With PBE0-D3(BJ), we obtain for the gas-phase reaction CoCp(CO)2 + H2O → Co(OH)(CO)2 + CpH (remark: not checked against measurements; the products need a change of spin; the barrier from the reactants' complex may be much higher) an activation enthalpy at 298 K (one step, from separated reactants) of 153.4 kJ/mol and an activation entropy at 298 K and 1 bar (one step, from separated reactants) of -144 J/(mol K).
Calculations on the gas-phase reaction WEt6 + NH3 → WEt5(NH2) + C2H6 with CCSD(T)//PBE0-D3(BJ) (remark: not checked against measurements; the barrier from the reactants' complex may be much higher) yield an activation enthalpy at 298 K (one step, from separated reactants) of 73.7 kJ/mol.
Calculations on the gas-phase reaction HiPr-amd → CH3CH(CH3)NC(CH3)NC(CH3)CH3 + H2 (HiPr-amd: N,N'-diisopropylacetamidine) with rev-vdW-DF2//PBE0-D3(BJ) (remark: the same calculation in ωB97M-V missed its lab check on main-group barriers) yield an activation enthalpy at 298 K (one step) of 181.9 kJ/mol.
With PW6B95-D3(BJ)//ωB97X-D3(BJ), we obtain for the gas-phase silylation Ir(MeCp)(chd) + SiH4 → Ir(SiH3)(chd) + MeCpH (MeCpH: 1-methylcyclopentadiene, chd: 1,3-cyclohexadiene) (remark: not checked against measurements; the saddle lies below the separated products; part of the path wasn't followed, so the barrier may be higher) an activation enthalpy at 298 K (from separated reactants, singlet path) of 107.4 kJ/mol.
With ωB97M(2)//PBE0-D3(BJ), we obtain for the gas-phase reaction TeH(NHtBu) → Te + tBuNH2 (remark: not checked against measurements; the products need a change of spin) an activation enthalpy at 298 K (one step) of 141.6 kJ/mol.
Calculations on the protonolysis reaction BBr$_{3}$(g) + HI(g) → BBr$_{2}$I(g) + HBr(g) with r2SCAN-D4//ωB97X-D3(BJ) (remark: the same calculation in ωB97M-V missed its lab check on activation energies) yield an activation enthalpy at 298 K (from separated reactants, singlet path) of 72.9 kJ/mol.
With PW6B95-D3(BJ)//ωB97X-D3(BJ), we obtain for NbCl$_{5}$ + SiH$_{2}$Cl$_{2}$ → NbHCl$_{4}$ + SiHCl$_{3}$ (gas-phase ligand exchange) (remark: not checked against measurements) an activation enthalpy at 298 K (from separated reactants, singlet path) of 54.1 kJ/mol.
Calculations on the gas-phase reaction GaH2(SMe) → GaH + MeSH with CCSD(T)//PBE0-D3(BJ) (remark: not checked against measurements) yield an activation enthalpy at 298 K (one step) of 220.0 kJ/mol.
With RPBE//PBE0-D3(BJ), we obtain for the gas-phase reaction Al(C2H5)2(MeCp) → AlH(C2H5)(MeCp) + C2H4 (remark: the same calculation in ωB97M-V missed its lab check on main-group barriers) an activation enthalpy at 298 K (one step) of 134.4 kJ/mol.
With ωB97M-V//PBE0-D3(BJ), we obtain for the gas-phase reaction BiH2(NiPr2) → BiH2(NHiPr) + propene (remark: not checked against measurements) an activation enthalpy at 298 K (one step) of 253.7 kJ/mol, a Gibbs energy of activation at 298 K and 1 bar (one step) of 251 kJ/mol, a Gibbs energy of activation at 500 K and 1 bar (one step) of 249 kJ/mol and a Gibbs energy of activation at 700 K and 1 bar (one step) of 247 kJ/mol.
Calculations on the gas-phase protolysis Rh(cod)Cp + N2H4 → Rh(NH2NH)(cod) + CpH (cod: 1,5-cyclooctadiene) with PBE0-D3(BJ)//ωB97X-D3(BJ) (remark: the same calculation in ωB97M-V missed its lab check on activation energies; the saddle lies below the separated products) yield an activation enthalpy at 298 K (from separated reactants, singlet path) of 115.3 kJ/mol.
With r2SCAN-D4//PBE0-D3(BJ), we obtain for the gas-phase reaction BiH2Ph → BiH + C6H6 (remark: not checked against measurements; the products need a change of spin) an activation enthalpy at 298 K (one step) of 105.2 kJ/mol.
With CCSD(T)//ωB97X-D3(BJ), we obtain for ScCl$_{3}$ + Si$_{2}$H$_{6}$ → Sc(SiH$_{3}$)Cl$_{2}$ + SiH$_{3}$Cl (silylation, gas phase) (remark: not checked against measurements; the saddle lies below the separated products; its basis overbinds saddles with such heavy atoms, so the barrier is probably too low) an activation enthalpy at 298 K (from separated reactants, singlet path) of 96.4 kJ/mol.
With PBE0-D3(BJ), we obtain for the gas-phase reaction Zn(OMe)2 + HF → ZnF(OMe) + MeOH (remark: not checked against measurements; the saddle lies below the separated products; the reactants first form a complex; the barrier from the reactants' complex may be much higher) an activation enthalpy at 298 K (one step, from separated reactants) of -53.0 kJ/mol and an activation entropy at 298 K and 1 bar (one step, from separated reactants) of -139 J/(mol K).
With r2SCAN-D4//PBE0-D3(BJ), we obtain for the gas-phase reaction AlH2(MeCp) → AlH + MeCpH (MeCpH: 1-methylcyclopentadiene) (remark: the same calculation in ωB97M-V missed its lab check on main-group barriers; the saddle lies below the separated products; a bond opens before this saddle, over an unknown barrier) an activation enthalpy at 298 K (one step) of 199.2 kJ/mol.
With r2SCAN-D4//PBE0-D3(BJ), we obtain for the gas-phase reaction SiH2(NHtBu)2 → SiH(NHtBu) + tBuNH2 (remark: not checked against measurements) an activation enthalpy at 298 K (one step) of 273.0 kJ/mol.